DFT results

Within LDA (VWN), ε-W₂C is found to have a calculated band gap of 0.00 eV. Experiment gives W2C (hexagonal) a band gap of 0 eV (a metal, no gap).
hexagonal ReIr₃ (P6₃/mmc) was studied in r2SCAN, where its calculated band gap equals 0.00 eV.
rhombohedral Ga₅Al₂As₄Sb₃ (R3m) ((10-10) in-plane biaxial strain of -1.5%, no out-of-plane cell relaxation) was studied in HSE06, where its calculated band gap equals 0.33 eV.
cubic NaBa₄B₃N₆ (Im-3m) was studied in r2SCAN, where its calculated band gap equals 2.58 eV.